Simulation summary

r2SCAN+rVV10 gives IrTe6Br3 (R-3c) a volume per atom of 31 Å³ per atom. DFT-r2SCAN gives orthorhombic Al4 Au1 Ba2 Pd1 (No. 38) a volume per atom of 25 Å³ per atom. DFT-r2SCAN predicts that monoclinic Ce1 Li2 S4 Sn1 (No. 10) has a volume per atom of 21 Å³ per atom. DFT-r2SCAN predicts that monoclinic C3 In3 Ti4 Y2 (No. 15) has a volume per atom of 17 Å³ per atom. DFT-r2SCAN predicts that rhombohedral Ba1 Cu1 Ga1 Pd1 (No. 160) has a volume per atom of 23 Å³ per atom. r2SCAN+rVV10 gives tetragonal Ca1 Te2 (No. 140) a volume per atom of 31 Å³ per atom. DFT-r2SCAN predicts that Ni4Sb3As (P-6m2) has a volume per atom of 16 Å³ per atom. r2SCAN+rVV10 gives tetragonal In1 Li2 Te4 Tl1 (No. 82) a volume per atom of 33 Å³ per atom. DFT-r2SCAN gives Tl3MgHg2F9 (P-3m1) a volume per atom of 17 Å³ per atom. r2SCAN+U+rVV10 gives TlSrMnI5 (C2/c) a volume per atom of 44 Å³ per atom. DFT-r2SCAN predicts that monoclinic Pd4 Pt3 Sn1 (No. 12) has a volume per atom of 16 Å³ per atom. r2SCAN+rVV10 gives monoclinic Cs1 I4 K1 Zn1 (No. 11) a volume per atom of 42 Å³ per atom.